[rev-vdW-DF2] Nb5Si3 (space group Fmmm): density of states within about 0.4 eV of the Fermi level = 0.433 states/eV per atom
[PBEsol] Hf4RuRh3 (space group I4/mmm): bulk modulus = 197 GPa
[LDA] NbWTe4 (space group P-3m1), neutral Te vacancy (site 4 of 4), 48-atom cell (remark: doubtful: the cells may differ in a second way, such as a distortion that only some of them made, so their differences needn't come from the stated change): density of states within about 0.4 eV of the Fermi level = 0.372 states/eV per atom
[PBEsol] (110)-oriented PdAg4Zn5 surface (space group P4/mmm), 8.8 Å film: surface energy = 1.11 J/m²
[PBEsol] (101)-oriented VMn5Ga4 surface (space group P4/mmm), 11.1 Å film (remark: doubtful): surface energy = 2.21 J/m²
[HSE06] rhombohedral perovskite BiAlO3, point defect Ta_Al, 1 in 8 (remark: doubtful: it includes the strain energy of another functional's geometry): substitution energy = 2.64 eV
[PBEsol] (10-10)-oriented CrNi5 surface (space group P-62m), 3.7 Å film: surface energy = 2.84 J/m²
[optPBE-vdW] Ti2AgCu3 (space group P3m1), point defect Zn_Ag, 1 in 9: density of states within about 0.4 eV of the Fermi level = 0.743 states/eV per atom
[HISS+SOC] BaMgAuGa2 (space group Imm2): theoretical band gap = 0.00 eV
[HSE06] TaSi2 (space group P3112), point defect Mn_Ta, 1 in 9: substitution energy = 3.31 eV
[r2SCAN] Na3Sr2CaSb2Bi (space group Amm2), (010) surface, 7.0 Å film: electron affinity = 2.41 eV
[r2SCAN] V4MoRh5 (space group P4/mmm), point defect Ti_V (site 1 of 2), 12.5% Ti: lattice constant a = 2.732 Å, lattice constant c = 18.40 Å, mean distance from the doped site to its 12 nearest neighbours = 2.697 Å, change in volume per atom = 0.917 %
[r2SCAN] MgPd6Zn5 (space group Cmmm), (010) surface, 18.4 Å film: surface energy = 1.50 J/m²
[AM05] linzhiite (FeSi2): density of states within about 0.4 eV of the Fermi level = 0.407 states/eV per atom
[HSE06] RuO2 (space group C2/m), (100) surface, 6.9 Å film (remark: doubtful: it includes the strain energy of another functional's geometry): surface energy = 1.25 J/m²
[HSE06] Al4ZrSiO10 (space group Amm2): formation energy = -3.07 eV per atom
[LDA] SrCa2As2P (space group Amm2): theoretical band gap = 0.00 eV
[r2SCAN] (110)-oriented HgSb2 surface (space group I41/amd), 6.2 Å film: surface energy = 0.51 J/m²
[HSE06] Y2Ga4ScAlN8 (space group Amm2): density = 5.083 g/cm³, mean distance to the nearest neighbour = 1.985 Å, lattice constant a = 6.822 Å, lattice constant b = 6.743 Å, lattice constant c = 9.100 Å, mean distance from Al to its 4 nearest neighbours = 1.907 Å
[MEAM (force field)] Fe5CoNi4 (space group P4/mmm): lowest optical phonon at the zone centre (negative if imaginary) = 54.82 cm⁻¹
[GW (G₀W₀@r²SCAN)] ordered InTe0.5Se0.5 (space group P3m1), neutral point defect Va_Se (site 1 of 2), 32-atom cell: theoretical widest gap near the Fermi level = 0.655 eV, theoretical gap between filled and empty levels = 0.655 eV
[r2SCAN] (001)-oriented LiFePb2O6 surface (space group C2/c), 8.5 Å film (remark: not the ground state): surface energy = 0.65 J/m²
[LDA] Mg2NiIn8 (space group P4/mmm), neutral point defect Va_Mg, 33-atom cell: density of states within about 0.4 eV of the Fermi level = 0.418 states/eV per atom
[HISS] MnCO3 (space group P2/c), B substituting for C, 1 in 6 (remark: not the ground state; doubtful): theoretical widest gap near the Fermi level = 2.275 eV